Calculated properties

r²SCAN+U gives FeBa2TeO6 (I4/mmm, tetragonal) a magnetic moment per atom of 0.0 μB/atom. r²SCAN gives RuCrBaP2 (I-4m2, tetragonal) a magnetic moment per atom of 0.0 μB/atom. r²SCAN gives Ga2Co3V2 (R-3m, rhombohedral) a magnetic moment per atom of 0.2 μB/atom. r²SCAN gives La2VIr3Ge4 (P-4m2) a magnetic moment per atom of 0.0 μB/atom. r²SCAN+rVV10 gives K3CeCu2Cl9 (C2/m) a magnetic moment per atom of 0.1 μB/atom. r²SCAN predicts that Rh2NiCr (Pmmm, orthorhombic) has a magnetic moment per atom of 0.0 μB/atom. r²SCAN gives Zn6RhMn (P-6m2, hexagonal) a magnetic moment per atom of 0.4 μB/atom. r²SCAN predicts that Pu2CrNaN4 (Cmcm, orthorhombic) has a magnetic moment per atom of 1.4 μB/atom. r²SCAN gives MnNi12Ga3 (P4/mmm) a magnetic moment per atom of 0.5 μB/atom. r²SCAN+U gives CeBa2SbO6 (C2/m, monoclinic) a magnetic moment per atom of 0.1 μB/atom. r²SCAN+U gives quadruple perovskite CaCu3Fe4O12 (Im-3) a magnetic moment per atom of 0.0 μB/atom. r²SCAN gives Np2CaSrO8 (P2/c, monoclinic) a magnetic moment per atom of 0.0 μB/atom.